Computed values

formula & symmetry & method & remark & ω$_{max}$(Γ) [cm⁻¹] \\
\hline
Na$_3$TaSSe$_3$ & #160 & r²SCAN & without LO-TO splitting & 423 \\